Calculations on orthorhombic RbLi2(NH2)3 (Cmcm) with r2SCAN+rVV10 (remark: has imaginary modes; without LO-TO splitting) yield a highest-frequency Γ mode without LO–TO splitting of 3506 1/cm. With r²SCAN, we obtain for monoclinic AgIrCl2F4 (C2/m) (remark: without LO-TO splitting) a highest-frequency Γ mode without LO–TO splitting of 592 1/cm.